compound; symmetry; system; functional; calculated fundamental gap including spin–orbit effects [eV]
Cu3GaNa4O8; C2/m, monoclinic; -; r²SCAN+U; 0.98
changchengite (BiIrS); -; temperature: 600, carriers: electrons, doping: 19; r²SCAN's bands with HSE06's correction to the gap (with spin-orbit coupling); 1.26